DFT results

HSE06 + Boltzmann transport with a constant mean free path run on alpha-MoSi2, r2SCAN lattice parameters and atomic positions (remark: the same calculation in r2SCAN missed its lab check) finished: apparent carrier concentration from the magnitude of the mean Hall coefficient at 295 K = 0.778 ×10²² cm⁻³, μ_H/λ at 295 K (mean free path λ in nm) = 1.10 cm²/(V s)
transition-state theory on r²SCAN+rVV10 run on bare W(110) surface, tricarbonyl(cycloheptatriene)molybdenum adsorbed on a full inhibitor layer of bis(dimethylamino)dimethylsilane (bound by SiMe2(NMe2)2 → SiC4H12N* + C2H6N*; 1.3 per nm²), less one molecule per cell,, in-plane cell area 1.48 nm² (remark: not checked against measurements; the adsorbed molecule has taken so much charge that it has all but reacted; with estimated vibrations) finished: Arrhenius desorption activation energy of the intact molecule at 250 °C = 5.60 eV, log10 of the pre-exponential factor for molecular desorption in s⁻¹ at 250 °C = 21.6, log10 of the molecular desorption rate constant in s⁻¹ at 150 °C = -45.1, log10 of the molecular desorption rate constant in s⁻¹ at 250 °C = -32.3, log10 of the molecular desorption rate constant in s⁻¹ at 350 °C = -23.7
r²SCAN ΔSCF on r²SCAN+rVV10 geometries run on monoclinic HfO2(001) hydroxylated to 7.6 bridged OH groups/nm², surface O atom (bonded to 2 Hf, and to Sn of the adsorbate; 0.6 Å below the adsorbate-free surface's top heavy atom; one of 2 alike) beside the adsorbed product of the step O-H* + Sn(NMe2)4 → O-Sn(NMe2)3* + HNMe2, at a coverage of 0.95/nm² (remark: its lab check passed, but had no case like this; the product may have lower forms) finished: BE(O 1s) relative to E_vac of the surface prior to adsorption (single-line experimental calibration) = 534.92 eV, E_B(O 1s) − E_B(substrate O 1s) = -0.38 eV, initial-state contribution to the substrate-referenced oxygen 1s binding-energy shift = -0.37 eV, final-state contribution to the O 1s core-level shift relative to the substrate peak = -0.01 eV
B2GP-PLYP-D3(BJ)//ωB97X-D3(BJ) run on gaseous HfMe4, name: tetramethylhafnium (remark: not checked against measurements; the ion is at best metastable) finished: AEA = -0.31 eV, anion vertical detachment energy = 0.53 eV
HSE06 run on V_O defect in the interface region of a-Al2O3 on a-SiO2, within a-Al2O3, 3.7 Å beyond interface 1, first shell of 3 Al (remark: one site in one model; a metastable level; includes a wider rearrangement of the stack; not converged with the cell's size; a lower structure may be missing; this method missed its lab check) finished: +2/+1 trap level above the valence band edge of amorphous Al2O3 = 4.37 eV, thermodynamic transition level (+2/+1), energy below the conduction band minimum of amorphous Al2O3 = 1.07 eV, +2/+1 trap level above the valence band edge of amorphous SiO2 = 4.89 eV, thermodynamic transition level (+2/+1), energy below the conduction band minimum of amorphous SiO2 = 2.58 eV
HSE06 on r²SCAN+rVV10 geometries run on freestanding (111)-oriented Hf0.5Zr0.5O2 thin film 3 cation layers thick, cut from the ferroelectric orthorhombic Pca2_1 phase, 1 × (F⁻ adsorbate on the positive side, substitutional F at an O site on the negative side) per 45 Å² cell, Hf and Zr occupying alternate planes, polar along c (remark: not checked against measurements) finished: surface formation energy (mean of both faces, relative to the crystal and free HF and H2O at 0 K) = 0.8 J/m², ΔE vs. bulk m-phase (P21/c) and free HF and H2O at 0 K = 426.2 meV per cation, E(parent bulk) − E(monoclinic P21/c bulk) = 66.5 meV per cation, energy change ΔE on adding charges to the faces of the bare film by uptake of HF and loss of H2O (per pair, negative when favoured) = -2.675 eV, vacuum level (VL) offset of the +P face with respect to the −P face = 0.43 eV, Δ(E_vac − E_VBM) relative to the bare film (bulk VBM, mean of the two faces) = 0.13 eV
ωB97M-V/SMD//B3LYP-D4 with no outer waters run on aqueous conversion of [Mn(HO2)(H2O)5]⁺ (octahedral, sextet, ligand bound by 1 O, protonated at O) to [Mn(H2O2)(OH)(H2O)3]⁺ (trigonal bipyramidal, sextet, ligand bound by 1 OH, protonated at O and coordinated O), balanced by liquid water; ligand, in any protonation state: peroxide (remark: not checked against measurements) finished: ΔG° at 25 °C = 18.2 kJ mol⁻¹
TASK on r²SCAN geometries run on Si (Fd-3m) with Al on 1.85% of the Si sites (9.2×10²⁰ cm⁻³), periodic array of neutral dopants, at the undoped r2SCAN lattice, no spin-orbit coupling (remark: the same calculation in HSE06 missed its lab check) finished: computed shift in band-gap energy when the undoped host is given as many holes, balanced by a uniform negative background charge = 0.020 eV, m*_opt (undoped host + jellium, same hole concentration) = 0.339 m_0, bare plasma energy of the undoped host with the same number of holes in jellium = 1.93 eV
transition-state theory on PBE0-D3(BJ) run on gas-phase reaction Y(NiPr2)3 → YH(NiPr2)2 + iPrN=CMe2 (remark: not checked against measurements; the saddle lies below the separated products) finished: log10 of the high-pressure-limit unimolecular rate constant k∞ in s⁻¹ at 200 °C = 1.1, log10 of the high-pressure-limit unimolecular rate constant k∞ in s⁻¹ at 300 °C = 4.0, log10 of the high-pressure-limit unimolecular rate constant k∞ in s⁻¹ at 400 °C = 5.4
PBEsol run on zinc blende AlSb, substitutional indium on the aluminum site, neutral charge state (remark: its small supercell probably lowers the symmetry) finished: In–Sb distance to the 4 nearest Sb neighbors = 2.79 Å, In–Sb bond-stretching force constant (4 nearest Sb neighbours) = 5.2 eV/Å²
harmonic transition-state theory on rev-vdW-DF2 run on bond-breaking step that turns adsorbed CH2NH2 into adsorbed CHNH2 plus hydrogen adatom on Al/Co-terminated CoAl(110) (remark: this method missed its lab check on barriers) finished: log₁₀ of the forward rate constant k_f (s⁻¹) at 200 °C = 11.9, log₁₀ of the forward rate constant k_f (s⁻¹) at 300 °C = 12.1, log₁₀ of the forward rate constant k_f (s⁻¹) at 400 °C = 12.3, log10 of the site-normalized backward rate constant in s⁻¹ at unit coverages, 300 °C = 8.2
RPBE//PBE0-D3(BJ) run on gas-phase reaction AlH(CH3)2 → Al(CH2)(CH3) + H2 (remark: not checked against measurements) finished: reaction enthalpy at 298 K = 244.5 kJ mol⁻¹